DFT results

formula, symmetry, system, theory, remark, result
monoclinic Na₂MgIrO₄, "P2/m, monoclinic", "substitutional N impurity at the O site (N(O)) (6-fold site), 12.5% N doping", MS-B86bl, doubtful, density of states within about 0.4 eV of the Fermi level 0.246 states/eV per atom; spin polarisation near the Fermi level 62.41 %; net spin moment of the cell 1.002 μB; largest spin moment on one atom 0.727 μB
monoclinic Sc₄AsTe₄, "C2/m, monoclinic", "neutral Te monovacancy (V(Te)) (4-fold site), 27-atom host supercell", HSE06, -, density of states within about 0.4 eV of the Fermi level 0.368 states/eV per atom
Pd2Si, Fm-3m, "Bi substituting for Si, 1 in 8", HSE06, -, density of states within about 0.4 eV of the Fermi level 0.440 states/eV per atom
tetragonal Sc₄GeSe₃, "I4/mmm, tetragonal", "neutral Ge monovacancy (V(Ge)), 32-atom host supercell", N12, -, density of states within about 0.4 eV of the Fermi level 0.545 states/eV per atom